{"formula": "cleavage of the Ga–P bond by HCl in water for the Ga(OH)2(H2O)-PH2 cluster model of GaP", "case": "3 further explicit waters, etchant at 1 mol/L, its parts already together, a path on which the metal first binds the new group", "xc": "ωB97M-V/C-PCM//B3LYP-D4", "remark": "this method missed its lab check; in ωB97M-V/SMD it lies below a neighboring minimum, so is no barrier from that side; includes the metal's uptake of water; the metal may hold too few waters", "TS3 free energy vs. free reactants (Ga-P bond rupture, 25 °C) [kJ mol⁻¹]": -50.3}
{"formula": "W(110)/Cu(111) (bcc/fcc) contact with an interlayer of 7 F atoms per nm²", "case": "listed from the bottom up, matched at 14:18 surface cells, strained by up to 1.3%, each crystal's close-packed rows turned from the last one's by 6°", "xc": "PBEsol + Landauer transport", "remark": "the same calculation in r2SCAN missed its lab check on sharp joins of pure metals; an idealized interface; a lower structure may exist", "specific resistance (resistance × area) [fΩ m²]": 2.02, "average probability that an electron coming from the lower W is reflected [%]": 62.7, "mean probability of electron backscattering into the upper Cu for incidence from that side [%]": 70.5, "ballistic Landauer conductance per unit area [×10¹⁵ S/m²]": 0.3296}
{"formula": "the gas-phase dissociation SiMeEt → SiMe + C2H5", "xc": "B2GP-PLYP-D3(BJ)//ωB97X-D3(BJ)", "remark": "not checked against measurements", "BDE at 0 K [eV]": 2.91}
{"formula": "gas-phase reaction Al(C2H5)2(acac) → AlH(C2H5)(acac) + C2H4", "case": "acac: acetylacetonate", "xc": "CCSD(T)//PBE0-D3(BJ)", "remark": "the same calculation in ωB97M-V missed its lab check on main-group barriers", "activation enthalpy ΔH‡ at 298 K, one step [kJ mol⁻¹]": 227.8}
{"formula": "Co", "sg": "P63/mmc", "case": "cleavage through a sheet of V on Co sites in the (0001) plane, 4.78 V per nm² or 1 per 4 primitive cells of the plane, neutral cell, cut between atomic planes 1.98 Å apart, with V on the relaxed surface after cleaving", "xc": "PBEsol", "work function Φ (of the face with V) [eV]": 5.1}
{"formula": "Al8Mo3", "sg": "C2/m", "case": "hop of a host Mo atom into an adjacent Mo vacancy, 3.33 Å jump with fractional vector -0.19, 0, -0.32, from the 4i Mo site to an equivalent one, cell with β = 101°", "xc": "RPBE + a wind-force scattering model", "remark": "the same calculation in r2SCAN missed its lab check; the scattering model may not suit this case; may be far off, as the crystal has few carriers; the calculated sign isn't robust; its sign is often wrong in transition metals", "electron-wind coefficient K = Z*_wind ρ for current along the jump (negative for a push along the electron flow) [uOhm cm]": 2880}
{"formula": "AlN", "sg": "P6_3mc", "case": "Al PKA, wurtzite structure, bonded to 4 N, 192-atom cell at 0 K, kicked along [-0.51 0.89 -0.38 -1], 42° from pointing at a bonded neighbour, on a line that passes 0.5 Å from the N atom 4.3 Å ahead", "xc": "r2SCAN molecular dynamics", "maximum PKA displacement at a recoil energy of 35.7 eV [Å]": 3.31, "maximum PKA displacement at a recoil energy of 42.8 eV [Å]": 4.32, "maximum PKA displacement at a recoil energy of 46.9 eV [Å]": 4.71, "maximum PKA displacement at a recoil energy of 51.4 eV [Å]": 5.07}
{"formula": "isolated neutral Ni–Ge atom pair", "case": "lowest electronic state found, relative to the separate atoms", "xc": "scalar-relativistic Hartree-Fock", "remark": "not checked against measurements", "pair potential V(r) at r = 1.2 Å [eV]": 39.33, "pair potential V(r) at r = 1.3 Å [eV]": 24.98, "pair potential V(r) at r = 1.4 Å [eV]": 16.13, "pair potential V(r) at r = 1.5 Å [eV]": 10.55, "pair potential V(r) at r = 1.6 Å [eV]": 6.981, "pair potential V(r) at r = 1.8 Å [eV]": 3.202}
{"formula": "dried amorphous SiO2, with strained, exposed Si and 1.4 free OH per nm²", "case": "surface Si atom (bonded to H and 3 O; 1.4 Å below the adsorbate-free surface's top heavy atom) beside reacted SiH3(NiPr2) (split into C6H16NSi (on O) and H (on Si)), coverage 0.69 per nm²", "xc": "r2SCAN ΔSCF on r2SCAN+rVV10 geometries", "remark": "its lab check passed, but had no case like this; one small patch, and a learned potential made the glass; the surface is metastable, as it has a lower form; other products may be lower", "E_B(Si 2p3/2) (adsorbate-free surface E_vac = 0, calibrated to one experimental line) [eV]": 108.45, "silicon 2p3/2 core-electron binding energy shift (ΔCEBE) from the same level in the substrate [eV]": -0.36, "initial-state term of ΔE_B(Si 2p3/2) relative to the substrate line [eV]": -0.38, "final-state relaxation term in BE(Si 2p3/2) − BE(substrate Si 2p3/2) [eV]": 0.02}
{"formula": "bixbyite In2O3", "sg": "Ia-3", "case": "Zn migration by the vacancy mechanism, path: the lowest for long-range travel, on In's site, paired with a vacancy of In, charge -4", "xc": "r2SCAN", "remark": "the pair may not be bound; not checked against measurements", "barrier height for migration [eV]": 2.01}
{"formula": "gaseous GeCl3I", "xc": "ωB97X-D3(BJ)", "dipole moment μ [D]": 1.10}
{"formula": "isolated neutral Co–Au atom pair", "case": "lowest electronic state found, relative to the separate atoms", "xc": "scalar-relativistic PBE0", "remark": "not checked against measurements", "pair potential V(r) at r = 0.35 Å [eV]": 7585.6, "pair potential V(r) at r = 0.4 Å [eV]": 5143.2, "pair potential V(r) at r = 0.45 Å [eV]": 3613.9, "pair potential V(r) at r = 0.5 Å [eV]": 2605.8, "pair potential V(r) at r = 0.6 Å [eV]": 1392.0, "pair potential V(r) at r = 0.7 Å [eV]": 760.5}
{"formula": "gaseous bis(1-dimethylamino-2-methyl-2-propoxo)tin (Sn(dmamp)2)", "case": "Sn atom (bonded to 2 O and 2 N), isolated molecule", "xc": "HSE06 ΔSCF on r2SCAN+rVV10 geometries", "remark": "its calibration, in a metal, may not carry over", "Sn 3d5/2 binding energy (referenced to the vacuum level, calibrated to one measured line) [eV]": 490.80}
{"formula": "the gas-phase reaction AlH2(NMe2) → AlH + HNMe2", "xc": "CCSD(T)//PBE0-D3(BJ)", "remark": "not checked against measurements", "ΔH‡_298K for a single step [kJ mol⁻¹]": 274.2}
{"formula": "gas-phase dissociative ionization e⁻ + SeMe(NCO) → SeMe⁺ + NCO + 2 e⁻", "xc": "CCSD(T)//ωB97X-D3(BJ)", "remark": "not checked against measurements", "thermochemical onset at 0 K [eV]": 11.48}
{"formula": "bare copper(111)", "case": "reaction Hf(OiPr)4 → Hf(OiPr)3* + OiPr* (Hf(OiPr)4 = tetraisopropoxohafnium), 1.48 nm² cell", "xc": "optB88-vdW//r2SCAN+rVV10", "remark": "r2SCAN+rVV10 missed its lab check on barriers", "reaction barrier from the adsorbed state [eV]": 0.59, "E_TS relative to the separated reactants [eV]": -1.11}
{"formula": "interstitial H in amorphous InGaZnO4 (cooled at 270 K/ps)", "case": "mean over sites", "xc": "HISS", "remark": "a learned potential made the glass; not checked against measurements; some of its traps are shallow in r2SCAN, and may ionise in a larger cell", "E_c − ε(+1/-1) [eV]": -0.22, "E_c − E(+1/-1), both charge states taken after any downhill hop [eV]": -0.20}
{"formula": "the reaction SiClF* → SiF* + Cl* on Ni-terminated δ-Ni2Si(100) (axes b < a < c)", "xc": "r2SCAN+rVV10//rev-vdW-DF2", "remark": "the same calculation in rev-vdW-DF2 missed its lab check", "activation barrier relative to the adsorbed reactant [eV]": 0.24}
{"formula": "amorphous HfO2 with 6.7 OH per nm², carrying the product of Ru(dmbd)(CO)3 → Ru(dmbd)(CO)2* + CO", "case": "H2 adsorbed, 1.19 nm² cell", "xc": "transition-state theory on ωB97M-V//r2SCAN+rVV10", "remark": "not checked against measurements; one patch of a glass that a learned potential made; the precursor's own reaction is doubtful", "log10 of the rate coefficient for molecular desorption in s⁻¹ at 150 °C": 12.9, "log10 of the rate coefficient for molecular desorption in s⁻¹ at 250 °C": 12.9, "log10 of the rate coefficient for molecular desorption in s⁻¹ at 350 °C": 12.9, "log10 of the rate coefficient for molecular desorption in s⁻¹ at 450 °C": 12.9}
{"formula": "the gas-phase dissociation SnFI3 → SnI3 + F", "xc": "B2GP-PLYP-D3(BJ)//ωB97X-D3(BJ)", "remark": "not checked against measurements", "BDE at 0 K [eV]": 4.38}
{"formula": "Al-doped rutile TiO2 with 1 Al replacing Ti and 1 interstitial Li per 16 formula units", "case": "lowest arrangement found, stress-free, space group Cm, the ideal rutile cell's axes a ≤ b, single domain at 0 K and fixed strain", "xc": "LDA", "remark": "the same calculation in r2SCAN+rVV10 missed its lab check; the rutile cell can't hold a distortion that may lower it; undoped rutile TiO2 comes out much too soft", "static relative permittivity ε_r (lowest principal value)": 74.6, "intermediate principal value of the static permittivity tensor": 86.8, "ε_static (largest eigenvalue)": 137}
{"formula": "transition state of the gas-phase ligand exchange SiH2I2 + SiH2Cl2 → SiH2ClI + SiH2ClI", "case": "singlet path", "xc": "ωB97X-D3(BJ)", "forming Si–I bond length [Å]": 2.53, "Mayer bond index for the forming Si-I bond": 0.84}
{"formula": "Ge", "case": "point defect Cu_Ge, net spin 2 μB at charge -1 and 1 μB at charge -2", "xc": "DD-r2SCAN", "remark": "the spin is unsure; depends on the cell's size; such values missed their lab check", "Franck–Condon relaxation energy in charge state -1 after a vertical transition from charge state -2 [eV]": 0.04, "S_HR in charge state -1, from the geometry of charge state -2": 4.4, "effective mode energy in charge state -1, one-dimensional -1/-2 configuration coordinate [meV]": 8, "Franck–Condon relaxation energy in charge state -2 after a vertical transition from charge state -1 [eV]": 0.05, "S_HR in charge state -2, from the geometry of charge state -1": 4.6, "effective mode energy in charge state -2, one-dimensional -1/-2 configuration coordinate [meV]": 11}
{"formula": "polar orthorhombic (Pca21) HfO2 with Er on 6.25% of the cation sites and compensating vacancies on 1.56% of the O sites", "case": "stress-free, one quasi-random Hf30Er2O63 cell", "xc": "r2SCAN+rVV10", "V per cation [Å^3]": 33.45, "mean anion polar displacement (fluorite reference) [Å]": 0.273}